Computed values

formula	symmetry	functional	colour CIELAB (L*)	colour CIELAB (a*)	colour CIELAB (b*)	colour CIELAB (C*)
tetragonal LaYCu₄Sn₄	No. 99	r²SCAN	79	0.00	1	1
cubic ScCu₄Ag	No. 216	r²SCAN	81	2	6	6
orthorhombic BaZnGa₂Ge	No. 44	r²SCAN	80	-2	-4	4
Sc6Au5Zn	Cmmm	r²SCAN	67	9	7	11